1. MoO2Cl2 on the 2×1 Ge(100) surface, each dimer half OH- and half H-terminated, with the OH ends all on one side of the row, intact molecule, surface coverage 0.78 nm^-2: r2SCAN+rVV10 Q_Bader(adsorbate), net -0.17 e, shift in the local vacuum level above the surface upon adsorption 0.48 eV
2. RuCp2 adsorbed on a free monolayer of MoS2, with one top S in 16 missing, intact molecule, surface coverage 0.72 nm^-2: r2SCAN+rVV10 (remark: the gap nearly closes, so it's sensitive to the cell and method) Q_Bader(adsorbate), net 0.01 e, shift in the local vacuum level above the surface upon adsorption -0.22 eV
3. MoCl5 on Mo(110) with 23.2 preadsorbed B atoms per nm², lateral cell area: 1.12 nm²: rev-vdW-DF2 adsorbate net charge from Bader charge analysis -0.45 e, adsorbate-induced work function change -0.06 eV, highest adsorbate normal-mode frequency (harmonic approximation) 424 cm⁻¹
4. WF6 adsorbate on bixbyite Y2O3(111) bearing 3.1 bridging F per nm² from fluorination, intact molecule, surface coverage 0.52 nm^-2: r2SCAN+rVV10 Q_Bader(adsorbate), net -0.56 e, shift in the local vacuum level above the surface upon adsorption 0.58 eV